Computed values

When LaAu₂ZnAl₂ (space group P3̄m1, no. 164) is calculated with r²SCAN+SOC (remark: doubtful: it includes the strain energy of another functional's geometry), the formation enthalpy is -0.64 eV atom⁻¹.